Relaxed structures from a DFT study of an O vacancy near the interface of SiO2 on Si0.75Ge0.25(110) strained to Si

They can include metastable forms and reference structures, such as a clean host or a free molecule. Learned potentials proposed many of the starting structures, and made any amorphous part.

A periodic cell (Ge24H6O72Si128, charge -1, net moment 1 μB), relaxed in HSE06:
230
Lattice="10.8886 0 0 0 11.5491 0 -0.1192 0.8476 31.2664" pbc="T T T"
Si 1.527 4.075 0.533
Si 1.53 0.331 0.63
Si 1.471 7.907 0.642
Si 7.95 2.174 0.672
Si 2.862 6.034 0.67
Si 7.959 6.087 0.693
Si 2.74 9.882 0.728
Si 2.934 2.204 0.8
Si 6.71 8.055 0.841
Si 8.09 9.952 0.785
Si 6.647 0.227 0.878
Si 6.685 4.138 0.869
Si 0.004 0.307 2.499
Si 9.497 2.207 2.487
Si 0.019 4.124 2.45
Si 9.493 6.027 2.502
Ge 0.017 7.954 2.568
Si 9.538 9.929 2.614
Si 4.011 6.057 2.718
Si 3.984 9.915 2.719
Si 5.352 0.251 2.804
Si 4.056 2.184 2.818
Ge 5.394 4.136 2.833
Ge 5.388 8.005 2.795
Si 1.216 0.275 4.545
Si 8.146 2.2 4.484
Si 1.27 4.168 4.494
Si 8.192 6.049 4.52
Si 6.774 0.294 4.64
Si 2.651 6.055 4.61
Si 1.282 7.95 4.618
Ge 8.174 9.908 4.599
Ge 2.594 2.203 4.657
Si 6.845 4.138 4.678
Si 6.809 7.948 4.678
Ge 2.627 9.91 4.651
Si 10.823 0.249 6.51
Ge 9.439 2.176 6.501
Ge 10.847 4.156 6.505
Si 4.053 6.048 6.513
Si 9.474 6.096 6.489
Si 5.434 0.264 6.577
Ge 4.048 2.214 6.611
Si 5.444 4.151 6.561
Si 5.408 7.976 6.571
Si 10.837 7.988 6.555
Si 4.058 9.905 6.575
Si 9.484 9.894 6.585
Ge 8.089 6.068 8.442
Ge 1.306 0.273 8.476
Si 6.752 0.273 8.512
Si 8.087 2.196 8.485
Si 1.297 4.111 8.504
Si 6.736 4.108 8.497
Ge 2.677 6.058 8.48
Si 1.299 8.007 8.483
Si 6.709 8.012 8.528
Si 2.704 9.881 8.504
Si 8.106 9.905 8.497
Si 2.665 2.226 8.552
Si 9.437 2.194 10.416
Ge 5.363 4.133 10.449
Si 10.83 4.087 10.436
Si 4.023 6.094 10.441
Ge 9.5 6.068 10.424
Si -0.031 8.032 10.434
Si 9.459 9.909 10.416
Si 10.803 11.828 10.437
Si 3.96 2.209 10.493
Si 5.382 7.993 10.476
Si 3.988 9.87 10.472
Ge 5.36 11.824 10.47
Si 8.071 2.208 12.343
Si 2.62 2.193 12.424
Si 1.253 4.1 12.393
Si 6.722 4.104 12.395
Ge 2.608 6.066 12.36
Ge 8.085 6.055 12.412
Si 1.251 8.029 12.407
Si 6.687 7.993 12.43
Si 2.647 9.912 12.407
Ge 8.102 9.91 12.39
Si 1.281 11.818 12.36
Si 6.713 11.851 12.443
Ge 9.428 2.248 14.3
Si 5.353 4.077 14.292
Ge 4.011 6.054 14.348
Si 9.473 6.067 14.346
Si 10.803 7.978 14.35
Ge 10.822 11.828 14.339
Si 3.974 2.192 14.352
Si -0.041 4.158 14.364
Si 5.347 8.024 14.367
Si 3.972 9.923 14.364
Si 9.439 9.875 14.366
Si 5.344 11.841 14.371
Si 6.67 4.109 16.202
Ge 8.004 6.066 16.227
Si 7.997 9.887 16.213
Ge 8.094 2.202 16.341
Si 1.32 4.113 16.306
Si 2.679 6.017 16.326
Si 2.564 9.963 16.268
Si 6.683 11.81 16.31
Si 1.313 11.908 16.286
Si 2.752 2.229 16.364
Ge 1.246 7.952 16.354
Si 6.585 8.019 16.358
Si 9.379 9.924 18.072
Si 9.574 2.207 18.222
Si -0.054 4.184 18.23
Si 5.52 4.174 18.224
Si 9.295 5.955 18.21
Si 10.595 7.921 18.224
Si 3.79 10.036 18.238
Si 10.804 11.774 18.165
Si 4.191 2.219 18.301
Si 4.039 6.008 18.257
Si 5.1 8.106 18.285
Si 5.389 11.726 18.289
O 6.734 4.258 19.348
H 3.26 2.252 19.468
O 8.542 10.109 19.455
O 0.911 4.346 19.561
O 3.062 5.886 19.569
O 2.942 10.257 19.644
O 6.278 11.44 19.637
O 0.722 11.598 19.586
O 5.74 8.516 19.693
Si 7.776 5.386 19.937
O 6.925 6.635 20.416
Si 1.844 5.328 20.453
Si 0.212 7.925 20.502
Si 1.646 10.661 20.526
Si 7.433 10.66 20.481
O 1.004 6.592 21
O 0.933 9.29 20.999
O 8.644 4.665 21.123
H 9.764 7.896 21.124
Si 6.279 7.968 21.233
O 8.078 11.836 21.407
O 7.07 9.431 21.45
O 2.407 4.498 21.706
O 4.768 8.142 21.942
O 1.873 11.488 21.885
O 4.917 3.962 22.419
O 3.086 2.079 22.559
Si 3.341 3.668 22.696
Si 8.832 4.779 22.727
O 6.866 7.233 22.702
O 6.618 2.028 22.802
Si 7.711 0.847 22.87
Si 2.054 0.969 23.113
O 9.258 6.292 23.141
O 9.979 3.768 23.249
Si 6.125 3.444 23.381
O 7.412 4.408 23.434
Si 4.578 8.324 23.526
O 9.038 1.347 23.617
O 0.708 1.726 23.606
Si 8.107 7.324 23.676
O 7.052 11.233 23.736
O 3.271 9.247 23.83
O 8.474 8.909 23.852
Si 10.191 2.371 24.047
O 3.015 4.033 24.247
O 4.221 6.885 24.219
H 0.421 9.484 24.197
O 5.797 9.07 24.319
Si 7.233 9.803 24.425
O 2.637 11.706 24.385
O 5.475 3.331 24.878
Si 2.471 10.164 24.885
O 0.905 9.764 24.973
O 7.851 6.852 25.217
Si 4.042 3.8 25.484
O 10.074 2.607 25.66
Si 3.733 6.694 25.741
O 2.13 6.932 25.901
O 7.58 10.11 25.98
O 10.374 7.117 26.158
O 4.141 5.214 26.264
O 9.081 4.895 26.407
Si 8.892 6.492 26.382
O 3.023 9.986 26.408
O 3.46 2.664 26.473
H 6.486 0.804 26.559
O 4.503 7.806 26.613
Si 9.515 3.442 26.928
Si 0.9 7.067 26.931
Si 6.75 10.998 27.042
Si 4.156 9.233 27.281
O 5.381 10.244 27.374
O 8.222 2.798 27.679
O 1.501 1.33 27.765
O 8.278 7.069 27.76
Si 2.782 2.306 27.883
O 1.063 8.355 27.88
O 0.954 5.825 27.951
O 10.617 3.568 28.112
O 7.564 11.061 28.439
O 2.297 3.671 28.613
O 9.978 12.104 28.569
O 9.739 9.52 28.706
O 3.839 1.522 28.828
Si 0.895 4.463 28.772
O 3.857 8.813 28.832
Si 0.658 12.167 28.943
Si 7.539 3.367 29.032
O 7.459 4.962 28.975
Si 0.409 9.236 29.036
O 6.015 2.865 29.141
Si 7.498 6.559 29.062
O 5.983 7.133 29.136
O 1.197 10.651 29.12
Si 9.006 10.912 29.087
Si 4.854 2.094 29.937
Si 4.79 7.969 29.852
O 0.631 4.778 30.342
O 0.788 1.37 30.374
O 8.376 2.935 30.366
O 8.36 6.979 30.38
O 0.505 8.567 30.506
O 3.819 6.965 30.681
O 8.891 10.965 30.699
O 5.531 0.926 30.821
O 4.017 3.062 30.928
O 5.515 9.003 30.862
H 3.582 10.749 30.87
H 5.603 5.033 31.011

A periodic cell (Ge24H6O72Si128, charge -2), relaxed in HSE06:
230
Lattice="10.8886 0 0 0 11.5491 0 -0.1192 0.8476 31.2664" pbc="T T T"
Si 1.526 4.075 0.534
Si 1.53 0.331 0.633
Si 1.471 7.906 0.644
Si 7.952 2.173 0.672
Si 2.863 6.034 0.673
Si 7.959 6.088 0.696
Si 2.74 9.882 0.732
Si 2.935 2.204 0.802
Si 6.708 8.055 0.843
Si 8.09 9.953 0.787
Si 6.645 0.228 0.877
Si 6.686 4.138 0.872
Si 0.006 0.307 2.502
Si 9.498 2.207 2.488
Si 0.021 4.124 2.452
Si 9.494 6.027 2.504
Ge 0.018 7.954 2.571
Si 9.537 9.929 2.616
Si 4.011 6.057 2.719
Si 3.985 9.915 2.722
Si 5.354 0.251 2.805
Si 4.057 2.184 2.819
Ge 5.395 4.135 2.836
Ge 5.389 8.005 2.798
Si 1.217 0.275 4.549
Si 8.15 2.2 4.486
Si 1.271 4.167 4.496
Si 8.194 6.049 4.524
Si 6.776 0.294 4.642
Si 2.654 6.054 4.613
Si 1.284 7.95 4.622
Ge 8.177 9.907 4.603
Ge 2.597 2.203 4.661
Si 6.847 4.137 4.682
Si 6.811 7.948 4.681
Ge 2.63 9.91 4.655
Si 10.827 0.249 6.515
Ge 9.441 2.175 6.504
Ge 10.85 4.156 6.51
Si 4.056 6.048 6.517
Si 9.476 6.095 6.494
Si 5.439 0.263 6.581
Ge 4.051 2.214 6.616
Si 5.448 4.151 6.567
Si 5.412 7.976 6.576
Si 10.841 7.988 6.559
Si 4.062 9.905 6.58
Si 9.487 9.895 6.59
Ge 8.095 6.068 8.449
Ge 1.309 0.272 8.483
Si 6.756 0.273 8.518
Si 8.092 2.196 8.491
Si 1.3 4.111 8.509
Si 6.739 4.108 8.505
Ge 2.682 6.058 8.485
Si 1.303 8.007 8.488
Si 6.714 8.012 8.533
Si 2.709 9.88 8.509
Si 8.111 9.905 8.503
Si 2.669 2.226 8.557
Si 9.439 2.194 10.424
Si 10.835 4.086 10.442
Si 4.028 6.094 10.448
Ge 9.506 6.068 10.434
Si -0.024 8.032 10.44
Si 9.464 9.909 10.424
Si 10.807 11.829 10.446
Si 3.964 2.209 10.499
Ge 5.369 4.133 10.46
Si 5.387 7.992 10.482
Si 3.993 9.87 10.478
Ge 5.365 11.824 10.478
Si 2.624 2.193 12.429
Si 8.085 2.206 12.358
Si 1.256 4.101 12.401
Si 6.73 4.099 12.406
Ge 2.616 6.063 12.369
Ge 8.09 6.054 12.422
Si 1.259 8.029 12.415
Si 6.693 7.992 12.437
Si 2.655 9.915 12.414
Ge 8.108 9.911 12.399
Si 1.284 11.818 12.37
Si 6.72 11.854 12.449
Ge 9.409 2.248 14.336
Si 5.37 4.069 14.31
Ge 10.826 11.842 14.349
Si 3.984 2.19 14.354
Si -0.04 4.145 14.37
Ge 4.022 6.047 14.358
Si 9.481 6.062 14.356
Si 5.35 8.023 14.372
Si 10.801 7.981 14.352
Si 3.983 9.928 14.371
Si 9.445 9.884 14.374
Si 5.36 11.845 14.383
Si 6.707 4.071 16.21
Ge 8 6.057 16.231
Si 7.996 9.896 16.221
Si 1.302 4.098 16.326
Si 2.653 6.004 16.31
Si 2.558 9.976 16.261
Si 6.718 11.845 16.311
Si 1.298 11.91 16.312
Si 2.751 2.225 16.356
Ge 1.249 7.958 16.351
Si 6.593 8.019 16.36
Ge 8.186 2.202 16.451
Si 9.402 9.962 18.064
Si 10.79 4.052 18.233
Si 5.521 4.191 18.211
Si 9.331 5.911 18.184
Si 4.018 6.003 18.226
Si 10.575 7.922 18.2
Si 3.796 10.051 18.223
Si 10.754 11.883 18.172
Si 4.201 2.226 18.291
Si 5.081 8.103 18.271
Si 5.404 11.735 18.277
Si 9.365 2.192 18.566
O 6.679 4.337 19.381
O 8.541 10.095 19.449
H 3.267 2.254 19.455
O 0.901 4.314 19.546
O 3.057 5.862 19.55
O 2.951 10.277 19.632
O 6.269 11.425 19.639
O 0.721 11.615 19.569
O 5.702 8.479 19.697
Si 7.802 5.408 19.919
Si 1.824 5.308 20.419
O 7.04 6.701 20.434
Si 0.213 7.923 20.469
Si 1.637 10.67 20.493
Si 7.438 10.658 20.469
O 0.998 6.583 20.969
O 0.941 9.288 20.966
O 8.643 4.669 21.122
H 9.777 7.898 21.116
Si 6.279 7.974 21.225
O 7.059 9.434 21.446
O 8.076 11.816 21.423
O 2.391 4.499 21.695
O 4.761 8.151 21.942
O 1.861 11.477 21.876
O 4.902 3.961 22.414
O 3.071 2.078 22.558
Si 3.323 3.67 22.68
Si 8.821 4.78 22.716
O 6.822 7.236 22.731
O 6.597 2.019 22.797
Si 7.698 0.845 22.867
Si 2.037 0.961 23.095
O 9.235 6.293 23.148
O 9.972 3.778 23.259
Si 6.113 3.44 23.366
O 7.403 4.398 23.429
Si 4.579 8.323 23.522
O 9.016 1.361 23.627
O 0.692 1.718 23.6
Si 8.083 7.32 23.678
O 3.265 9.237 23.836
O 7.044 11.241 23.756
O 8.458 8.905 23.856
Si 10.181 2.375 24.039
O 3.003 4.035 24.237
O 4.222 6.884 24.221
H 0.41 9.498 24.203
O 5.78 9.082 24.336
Si 7.223 9.805 24.427
O 2.619 11.702 24.377
O 5.465 3.33 24.869
Si 2.466 10.162 24.88
O 0.902 9.751 24.984
O 7.838 6.853 25.226
Si 4.031 3.799 25.468
O 10.076 2.608 25.66
Si 3.728 6.69 25.738
O 2.124 6.93 25.9
O 7.578 10.103 25.987
O 10.368 7.12 26.16
O 4.129 5.208 26.26
O 9.08 4.897 26.414
Si 8.886 6.495 26.381
O 3.023 9.99 26.407
O 3.452 2.664 26.465
H 6.476 0.798 26.563
O 4.492 7.799 26.621
Si 9.515 3.442 26.924
Si 0.895 7.067 26.928
Si 6.746 10.991 27.043
Si 4.15 9.231 27.28
O 5.38 10.235 27.385
O 8.222 2.799 27.68
O 1.5 1.33 27.766
O 8.279 7.071 27.765
Si 2.78 2.308 27.876
O 1.062 8.354 27.881
O 0.948 5.827 27.952
O 10.615 3.567 28.113
O 7.564 11.062 28.441
O 2.295 3.672 28.609
O 9.978 12.104 28.571
O 9.738 9.521 28.708
O 3.839 1.527 28.822
Si 0.893 4.463 28.77
O 3.851 8.813 28.834
Si 0.658 12.167 28.944
Si 7.54 3.369 29.032
O 7.458 4.964 28.978
Si 0.409 9.236 29.037
O 6.015 2.867 29.141
Si 7.498 6.56 29.064
O 5.982 7.134 29.137
O 1.196 10.651 29.119
Si 9.004 10.912 29.088
Si 4.853 2.095 29.935
Si 4.787 7.97 29.851
O 0.631 4.777 30.341
O 0.789 1.369 30.376
O 8.377 2.935 30.365
O 8.358 6.98 30.383
O 0.506 8.568 30.507
O 3.819 6.965 30.681
O 8.89 10.965 30.7
O 5.53 0.928 30.819
O 4.014 3.062 30.925
O 5.514 9.004 30.862
H 3.579 10.749 30.87
H 5.607 5.031 31.012

A periodic cell (Ge48H12O145Si256), relaxed in HSE06:
461
Lattice="10.8886 11.5491 0 -10.8886 11.5491 0 -0.1192 0.8476 31.2664" pbc="T T T"
Si 1.522 4.093 0.55
Si -2.922 6.084 0.644
Si -9.381 11.87 0.629
Si 1.5 11.869 0.647
Si 1.512 15.642 0.559
Si -2.91 17.634 0.609
Si 2.872 6.04 0.678
Si 1.47 7.899 0.665
Si -8.15 9.884 0.729
Si 2.731 9.88 0.728
Si -2.949 13.719 0.664
Si 7.936 13.72 0.659
Si 2.864 17.587 0.687
Si 1.475 19.455 0.664
Si 6.722 8.039 0.832
Si -2.823 9.941 0.816
Si 8.072 9.948 0.795
Si -7.981 13.752 0.794
Si 2.904 13.751 0.793
Si -4.195 15.695 0.843
Si -4.18 8.038 0.855
Si -4.255 11.776 0.877
Si 6.632 11.776 0.871
Si 6.686 15.691 0.856
Si 0.005 0.309 2.505
Si -1.388 2.21 2.47
Si 0.021 4.129 2.455
Si -1.394 6.028 2.473
Si 0.002 11.856 2.523
Si -1.388 13.758 2.481
Si 0.019 15.677 2.465
Si -1.393 17.579 2.458
Ge 0.016 7.955 2.58
Si -1.349 9.929 2.624
Ge 0.017 19.506 2.575
Si -1.347 21.481 2.61
Si 4.033 6.053 2.714
Si -6.896 9.91 2.716
Si 3.993 9.907 2.71
Si 4.025 17.599 2.723
Ge -5.496 7.997 2.809
Ge 5.403 7.999 2.79
Si -5.539 11.802 2.804
Si 5.346 11.801 2.797
Si -6.831 13.736 2.802
Si 4.049 13.734 2.804
Ge -5.476 15.682 2.819
Ge 5.404 15.679 2.828
Si 1.285 4.17 4.488
Si -2.687 6.05 4.501
Si -9.654 11.826 4.542
Si -2.727 13.75 4.482
Si 8.161 13.75 4.471
Si 1.282 15.718 4.497
Si -2.684 17.602 4.491
Si 2.67 6.055 4.604
Si 1.299 7.948 4.62
Ge -2.702 9.91 4.609
Ge 2.645 9.907 4.649
Ge 8.187 9.913 4.596
Si -4.1 11.846 4.631
Si 1.234 11.823 4.555
Si 6.786 11.846 4.624
Ge -8.278 13.757 4.649
Si 2.665 17.603 4.611
Si 1.297 19.499 4.617
Si -4.062 7.95 4.683
Si 6.827 7.952 4.672
Ge -8.246 9.91 4.65
Ge 2.607 13.756 4.655
Si -4.026 15.689 4.669
Si 6.86 15.686 4.673
Si -0.039 0.251 6.508
Ge -1.424 2.176 6.483
Ge -0.021 4.159 6.494
Si -1.393 6.097 6.469
Si 4.081 6.052 6.505
Si -0.04 11.798 6.522
Ge -1.425 13.724 6.497
Ge -0.024 15.709 6.502
Si -1.394 17.648 6.463
Si 4.079 17.6 6.509
Si -5.457 7.979 6.577
Si -0.028 7.986 6.556
Si 5.433 7.98 6.57
Si -6.805 9.907 6.573
Si -1.377 9.895 6.589
Si 4.083 9.907 6.572
Si -5.429 11.815 6.569
Si 5.458 11.815 6.565
Ge -6.812 13.765 6.594
Ge 4.073 13.764 6.598
Si -5.419 15.703 6.557
Si 5.467 15.702 6.562
Si -0.029 19.538 6.553
Si -1.378 21.446 6.578
Ge -2.77 6.073 8.424
Ge -2.77 17.624 8.42
Si 1.333 4.117 8.48
Ge 2.715 6.062 8.474
Si -4.145 8.018 8.53
Si 1.334 8.008 8.48
Si 6.742 8.019 8.524
Si -8.151 9.884 8.505
Si -2.747 9.907 8.502
Si 2.735 9.884 8.507
Si 8.141 9.908 8.493
Ge -9.546 11.826 8.47
Si -4.099 11.825 8.498
Ge 1.341 11.827 8.484
Si 6.788 11.825 8.492
Si -2.767 13.749 8.486
Si 8.121 13.748 8.469
Si -8.189 13.78 8.534
Si 2.697 13.781 8.538
Si -4.117 15.661 8.493
Si 1.33 15.667 8.488
Si 6.77 15.66 8.497
Ge 2.713 17.611 8.477
Si 1.335 19.558 8.477
Si -1.405 2.198 10.391
Si -0.016 4.095 10.405
Ge -1.348 6.074 10.398
Si 4.073 6.099 10.433
Si 0.013 8.034 10.433
Si -1.382 9.912 10.418
Ge 5.398 11.826 10.446
Si 10.847 11.83 10.433
Si -1.407 13.749 10.417
Si -0.019 15.646 10.416
Ge -1.349 17.627 10.396
Si 4.072 17.648 10.434
Si 0.015 19.585 10.429
Si -1.382 21.461 10.409
Si -5.463 7.998 10.484
Si 5.422 8.001 10.478
Si -6.856 9.872 10.473
Si 4.025 9.874 10.475
Ge -5.484 11.824 10.452
Si -0.043 11.832 10.45
Si -6.881 13.761 10.467
Si 4.003 13.762 10.471
Ge -5.477 15.684 10.454
Ge 5.41 15.684 10.461
Si 1.313 4.114 12.345
Si 8.127 13.754 12.317
Ge -2.758 6.066 12.385
Ge 2.666 6.082 12.354
Si -4.149 8.005 12.44
Si 1.299 8.037 12.408
Si 6.73 8.011 12.436
Si -8.183 9.915 12.418
Ge -2.726 9.91 12.397
Si 2.694 9.918 12.421
Ge 8.155 9.914 12.383
Si -9.55 11.816 12.351
Si -4.113 11.849 12.411
Si 1.331 11.822 12.374
Si 6.768 11.85 12.402
Si -8.22 13.747 12.389
Si 2.667 13.749 12.397
Si -2.759 13.757 12.353
Si -4.111 15.657 12.404
Si 1.309 15.662 12.357
Si 6.776 15.654 12.414
Ge -2.763 17.621 12.381
Ge 2.668 17.628 12.355
Si 1.304 19.587 12.403
Ge -1.369 2.23 14.245
Si 0.007 4.169 14.289
Si -1.361 6.078 14.307
Ge 4.09 6.085 14.334
Si -5.471 11.847 14.327
Si 5.408 11.84 14.32
Si -6.842 13.734 14.293
Si 4.044 13.731 14.302
Ge -1.383 13.785 14.307
Si -5.483 15.639 14.303
Si 5.413 15.632 14.325
Si 0.002 15.716 14.305
Si -1.364 17.63 14.3
Ge 4.09 17.628 14.336
Si -0.033 19.544 14.345
Ge 0.013 23.341 14.341
Si -5.47 8.049 14.396
Si -0.02 7.986 14.364
Si 5.405 8.061 14.392
Si -6.857 9.938 14.388
Si -1.398 9.874 14.387
Si 4.006 9.947 14.395
Ge 0.006 11.804 14.373
Si -1.41 21.426 14.37
Si 1.46 4.112 16.141
Ge -2.824 6.075 16.19
Si 6.745 11.84 16.248
Si -4.169 15.67 16.224
Si 1.449 15.651 16.162
Ge -2.826 17.632 16.181
Si 2.763 6.023 16.302
Si -2.82 9.933 16.259
Si 8.066 9.924 16.251
Si -9.533 11.86 16.326
Si -4.136 11.855 16.261
Si -8.115 13.73 16.251
Si 2.772 13.729 16.262
Ge -2.709 13.795 16.341
Ge 8.194 13.755 16.26
Si 6.735 15.652 16.251
Si 2.715 17.591 16.27
Si -4.206 8.04 16.39
Ge 1.323 7.967 16.375
Si 6.673 8.041 16.38
Si -8.184 9.933 16.368
Si 2.671 9.959 16.382
Si 1.309 11.894 16.385
Ge 1.298 19.532 16.354
Si 0.18 4.222 18.046
Si -1.381 5.966 18.044
Si -1.372 17.513 18.026
Si 0.169 15.755 18.069
Si -1.22 2.346 18.161
Si -0.239 8.008 18.234
Si -1.494 10.015 18.17
Si -5.451 11.79 18.205
Si 5.441 11.796 18.206
Si -6.774 13.729 18.196
Si 4.116 13.737 18.205
Si -5.366 15.595 18.234
Si 5.445 15.662 18.218
Si 4.033 17.538 18.199
Si -0.24 19.545 18.233
Si -1.484 21.544 18.156
Si -0.034 23.381 18.246
Si 4.095 5.939 18.251
Si -0.105 11.913 18.325
Si -5.613 7.948 18.366
Si 5.265 7.952 18.355
Si -6.901 9.974 18.375
Si 3.971 9.986 18.368
Si -1.36 13.999 18.355
O -2.279 17.016 19.323
O -2.279 5.51 19.354
H -7.691 13.74 19.373
H 3.196 13.733 19.379
O 8.638 14.313 19.377
O 1.035 4.369 19.459
O 8.53 10.136 19.548
O -4.462 11.733 19.525
O 6.417 11.725 19.529
O -4.289 15.367 19.481
O 1.042 15.902 19.478
O 3.162 5.915 19.601
O -2.393 10.084 19.554
O -10.04 11.599 19.615
O 6.394 15.664 19.57
O 3.116 17.522 19.562
O -7.776 10.285 19.748
O 3.08 10.307 19.73
O 0.813 11.644 19.66
Si -2.684 15.485 19.746
O -4.807 7.683 19.799
O 6.092 7.709 19.775
Si -2.92 4.135 19.923
Si 1.905 5.338 20.423
Si 1.912 16.894 20.423
Si 0.269 7.943 20.509
Si -3.483 10.852 20.454
Si 7.422 10.871 20.455
Si 0.269 19.478 20.507
Si -9.132 10.655 20.568
Si 1.742 10.68 20.576
O 1.042 6.587 20.965
O 1.039 9.287 20.979
O 1.015 18.112 20.984
O 1.064 20.808 20.973
H -1.043 7.942 21.18
H -1.05 19.513 21.159
Si -4.788 8.19 21.328
Si 6.108 8.2 21.307
O -4.261 9.719 21.302
O 6.666 9.716 21.297
O -2.3 15.397 21.311
O -2.631 4.126 21.485
O -2.806 11.889 21.492
O 8.071 11.91 21.505
O 2.407 4.496 21.693
O 2.496 16.08 21.678
O -6.262 8.212 22.008
O 4.631 8.237 21.985
O -8.957 11.446 21.953
O 1.961 11.46 21.96
O -3.902 7.22 22.295
O -3.921 18.743 22.254
O -6 15.494 22.478
O -7.842 13.633 22.572
O 3.05 13.665 22.581
O 4.943 15.497 22.577
Si -7.585 15.216 22.716
Si 3.343 15.242 22.74
Si -2.1 16.069 22.765
O -1.713 17.65 22.815
Si -2.178 4.585 22.942
O -4.342 13.518 22.946
O -1.718 6.144 23.015
Si -3.211 12.377 22.981
Si 7.695 12.356 23.012
O 6.585 13.519 23.043
Si -8.836 12.507 23.159
Si 2.064 12.529 23.162
O -0.939 3.7 23.448
Si -2.766 18.743 23.404
Si -2.791 7.265 23.491
Si -4.832 14.957 23.471
O -0.91 15.28 23.502
O -3.536 15.916 23.516
O 0.683 1.666 23.647
Si -6.437 8.334 23.613
Si 4.463 8.338 23.593
O 0.673 13.204 23.639
Si 6.071 14.935 23.607
O -2.443 20.334 23.623
O -2.466 8.854 23.664
O -3.533 4.35 23.815
O 7.056 11.099 23.761
O -3.862 11.151 23.768
O 9.017 12.809 23.788
O -1.902 12.866 23.758
O -7.671 9.282 23.985
O 3.258 9.318 23.979
Si -0.697 2.278 24.185
O 4.088 6.874 24.191
O -5.058 8.914 24.246
O 5.859 8.865 24.23
Si -0.695 13.832 24.19
O 4.117 18.415 24.224
O 2.944 4.034 24.259
O 2.936 15.609 24.272
Si 7.272 9.644 24.38
Si -3.653 9.706 24.407
O -8.219 11.768 24.464
O 2.684 11.797 24.469
H 0.434 9.181 24.802
O 0.826 10.052 24.834
H 0.399 20.722 24.814
O 0.798 21.591 24.849
Si -8.495 10.257 24.978
Si 2.419 10.28 24.973
O -5.498 14.889 24.957
O -2.991 18.283 24.961
O -3.055 6.84 25.054
O 5.333 14.809 25.05
Si -6.949 15.356 25.523
Si 3.892 15.348 25.562
Si 3.605 6.701 25.73
O -0.779 2.533 25.788
O -0.773 14.038 25.802
Si 3.615 18.243 25.757
O 2.004 6.956 25.858
O 7.638 9.866 25.938
O 2.013 18.494 25.868
O -3.291 9.932 25.963
O -0.595 7.149 26.135
O -0.586 18.657 26.125
O -1.817 4.881 26.349
O 4.019 5.238 26.278
Si -2.075 6.474 26.294
O -1.814 16.383 26.344
O 4.014 16.779 26.312
Si -2.063 17.973 26.254
H 6.716 12.212 26.395
O -8.001 10.019 26.507
O 2.908 10.038 26.502
H -4.226 12.258 26.479
O -7.535 14.228 26.507
O 3.249 14.24 26.525
O -6.512 7.838 26.59
O 4.376 7.84 26.561
Si 0.809 7.042 26.939
Si 6.82 10.86 26.942
Si 0.811 18.568 26.942
Si -1.417 3.441 26.965
Si -4.11 10.894 26.992
Si -1.412 14.952 26.973
O 5.363 10.242 27.168
O -5.562 10.261 27.203
Si -6.803 9.266 27.29
Si 4.107 9.269 27.268
O -2.749 7.039 27.645
O -2.775 18.556 27.582
O -2.74 14.324 27.665
O 8.147 14.356 27.656
O -9.458 12.862 27.787
O 1.398 12.852 27.826
O 0.885 5.779 27.912
O 1.01 8.32 27.891
Si -8.185 13.842 27.924
O 0.89 17.308 27.918
O 1.002 19.85 27.89
Si 2.666 13.835 27.96
O -0.38 3.589 28.199
O -0.386 15.123 28.214
O -3.384 10.895 28.432
O 7.534 10.906 28.388
O -0.999 12.031 28.577
O 9.919 12.042 28.553
O 2.212 3.649 28.664
O -1.193 9.437 28.739
O 2.191 15.18 28.73
O -1.182 20.997 28.734
Si 0.824 4.461 28.814
O -7.023 8.878 28.849
O 3.886 8.883 28.827
O -7.109 13.057 28.845
O 3.772 13.054 28.846
Si 0.807 16.004 28.839
O -3.491 4.962 28.948
O -3.477 16.499 28.935
Si -3.455 6.558 29.008
Si -10.295 12.128 28.955
Si 0.561 12.122 28.991
Si -3.409 14.904 29.022
Si 7.472 14.916 29.018
Si -3.453 18.097 28.971
O -4.962 7.146 29.096
Si 0.369 9.187 29.074
Si -1.944 10.822 29.106
Si 8.963 10.842 29.084
O -4.933 14.407 29.117
O 5.95 14.408 29.11
O -4.961 18.681 29.074
Si 0.38 20.742 29.064
O 1.151 22.165 29.117
O 1.129 10.614 29.155
Si 4.781 7.986 29.84
Si -6.118 7.987 29.86
Si -6.073 13.631 29.939
Si 4.815 13.629 29.935
O -2.571 6.992 30.307
O -2.56 14.474 30.344
O 8.322 14.48 30.338
O -2.568 18.544 30.267
O 0.593 4.837 30.369
O -10.172 12.876 30.388
O 0.678 12.873 30.421
O 0.561 16.399 30.387
O 0.498 8.512 30.533
O 0.507 20.082 30.529
O 3.789 6.995 30.653
O -2.049 10.915 30.708
O 8.838 10.948 30.684
O 3.786 18.534 30.666
O 5.531 8.995 30.849
O -5.368 12.474 30.815
O 5.524 12.47 30.805
O -5.373 8.997 30.874
H 3.563 10.75 30.861
H -7.317 10.751 30.863
O -6.895 14.611 30.925
O 3.997 14.603 30.932
H -5.293 16.57 30.998
H 5.59 16.577 31.008
